{"formula": "NiSnSb", "sg": "R-3m", "case": "Pb substituting for Sb, 1 in 8", "xc": "optB88-vdW", "density of states within about 0.4 eV of the Fermi level [states/eV per atom]": 0.522}
{"formula": "NiBi2", "sg": "Pa-3", "case": "(110) surface, 4.6 Å film", "xc": "r2SCAN+rVV10", "theoretical band gap [eV]": 0.00}
{"formula": "CaSn3Se4", "sg": "#221", "xc": "HSE06", "theoretical band gap [eV]": 0.00}
{"formula": "MnPt3O6", "sg": "#65", "case": "neutral oxygen-site vacancy (3-fold site), 30 atoms/cell", "xc": "LDA", "remark": "not the ground state; doubtful: the moment doesn't fit the electron count, so bands are partly filled on this k-mesh", "net spin moment of the cell [μB]": 13.42, "largest spin moment on one atom [μB]": 4.354}
{"formula": "Mg2ZrPt3", "sg": "#164", "case": "neutral magnesium-site vacancy (site 1 of 3), 36 atoms/cell", "xc": "PBEsol", "density of states within about 0.4 eV of the Fermi level [states/eV per atom]": 0.509}
{"formula": "Au6Cu5In", "case": "(001) film, approximately 13 Å thick, {110} in cubic notation", "xc": "N12", "density of states within about 0.2 eV of the Fermi level [states/eV per atom]": 0.263}
{"formula": "AuAl8", "sg": "#139", "xc": "PBEsol", "density of states within about 0.2 eV of the Fermi level [states/eV per atom]": 0.335}
{"formula": "ScCu4In3O8", "sg": "#10", "case": "sulfur-on-oxygen substitution (site 2 of 4), 1 of 16 replaced", "xc": "HSE06", "theoretical widest gap near the Fermi level [eV]": 1.831, "theoretical gap between filled and empty levels [eV]": 1.831}